Simulation summary

r²SCAN+rVV10 run on Al2Ge5O13 (P-1) finished: shear modulus G = 153 GPa, Young's modulus of elasticity = 381 GPa